Calculated properties

Calculations on CaAl2Te4 in P-42m with r2SCAN+rVV10 yield a calculated min. direct gap of 1.819 eV.

Calculations on C2H3AuClN in P21/m (at 1.5 GPa) with GW (G0W0@r2SCAN) yield a calculated min. direct gap of 5.436 eV.